First-principles data

DFT-PBEsol predicts that Pd3InSnSe2 [R-3m] has an elastic modulus C33 of 171.2 GPa, an elastic modulus C44 of 16.93 GPa, a Hill-averaged Poisson ratio of 0.383, a polycrystalline longitudinal sound velocity of 3.526 km s⁻¹, a transverse acoustic velocity v_T in polycrystalline form of 1.535 km s⁻¹ and a Debye temperature from elastic constants of 192.6 K.